formula, system, theory, remark, log10 of the ratio of the uptake rate on Cu(111) to that on TiO₂ at 150 °C, log10 of the ratio of the uptake rate on Cu(111) to that on TiO₂ at 250 °C, log10 of the ratio of the uptake rate on Cu(111) to that on TiO₂ at 350 °C
bare Cu(111) as against amorphous TiO₂ with 4.1 × 10¹⁴ OH/cm², "initial uptake of (cyclopentadienyl)tris(dimethylamido)hafnium with no inhibitor, p_precursor = 10 Pa", transition-state theory on rev-vdW-DF2//r²SCAN+rVV10 (no better than guessing on published processes), "this method missed its lab check on sticking probabilities; first steps on ideal surfaces, not a film's selectivity; one patch of a glass that a learned potential made; this approach missed its lab check on selectivity; uptake on Cu(111) may be too high; uptake on TiO2 may be too high", -1.6, -2.5, -3.1